Formula, Space group, Case, Theory, Remark, Result
cubic MgPtRhSc, F-43m, -, r2SCAN, -, electronic DOS in a window of about ±0.2 eV centered on the Fermi energy 0.448 states/eV per atom; Fermi-surface average of v_F 4.264 10⁵ m/s
(010)-oriented monoclinic ordered Ta0.5Nb0.5Co surface, P21/m, 5.9 Å slab, LDA, -, electronic DOS in a window of about ±0.2 eV centered on the Fermi energy 1.159 states/eV per atom
face-centered cubic Au, -, -, r2SCAN, -, electronic DOS in a window of about ±0.2 eV centered on the Fermi energy 0.270 states/eV per atom; Fermi-surface average of v_F 14.26 10⁵ m/s
(111)-oriented cubic BPd6Zn2 surface, Fm-3m, 4.6 Å slab, PBEsol, doubtful, electronic DOS in a window of about ±0.2 eV centered on the Fermi energy 0.476 states/eV per atom